crystal	symmetry	method	result
Y2Pd3Pt3	Pmmm	r²SCAN	D(EF) 0.56 per eV per atom
BaZn2Ti2O7	Imm2	r²SCAN	band-gap shift per unit pressure 10.9 meV/GPa; computed hydrostatic deformation potential of the gap (dE_g/dlnV) -0.94 eV; B 85.9 GPa
FeNi4Rh4	I4/mmm	r²SCAN	Fe 3d orbital occupancy per atom 6.5; band center ε_3d − EF of occupied Fe states -3.34 eV; Ni 3d orbital occupancy per atom 8.8; band center ε_3d − EF of occupied Ni states -2.08 eV; Rh 4d orbital occupancy per atom 8.3; band center ε_4d − EF of occupied Rh states -3.03 eV
La2Zn2Ga	Cmmm	r²SCAN	Fermi-level DOS projected onto La 5d orbitals (per eV per La atom) 1.41; Fermi-level DOS projected onto La 4f orbitals (per eV per La atom) 0.14; Fermi-level DOS projected onto Zn 3d orbitals (per eV per Zn atom) 0.017; Fermi-level DOS projected onto Ga 4s orbitals (per eV per Ga atom) 0.034; Fermi-level DOS projected onto Ga 4p orbitals (per eV per Ga atom) 0.57
NaCu3MnS4	P-43m	r²SCAN	bare Drude plasma energy 1.16 eV; energy of the lowest-lying plasmon 17.73 eV; opaque-surface solar absorptance α_sol 76 %; visible light transmission (VLT) through a 10 nm film 79 %; mean interband ε″ (800–2500 nm) 5.4
TiNbMnCo	P4mm	r²SCAN	Ti magnetic moment -0.03 μ_B; Nb magnetic moment 0.05 μ_B; Mn magnetic moment -0.21 μ_B; Co magnetic moment 1.41 μ_B
Pd13Zn2	P-1	r²SCAN	nearest-neighbour bond length d(Pd–Zn) 2.68 angstrom; first-neighbor distance r(Pd–Pd) 2.69 angstrom
Y2CoSi	P21/m	r²SCAN	magnetization M 0.00 μB/atom